{"compound": "Ge dangling bond backed by Si_2Ge, with added F, in the interface region of SiO₂ on a strain-relaxed Si₀.₅Ge₀.₅(001) substrate", "system": "1.4 Å from interface 1 on the Si₀.₅Ge₀.₅ side", "method": "HISS", "remark": "one site in one model; shallow levels aren't counted; a lower structure may be missing", "q (E_VBM ≤ E_F ≤ E_CBM, Si₀.₅Ge₀.₅) [e]": 0.00}
{"compound": "P on Ge's site near the interface of pseudomorphic Si0.5Ge0.5 on Si(001)", "system": "3.5 Å into the Si0.5Ge0.5 from interface 1", "method": "DFT-r2SCAN", "remark": "one site in one model; shallow levels aren't counted", "q (E_VBM ≤ E_F ≤ E_CBM, Si₀.₅Ge₀.₅) [e]": 1}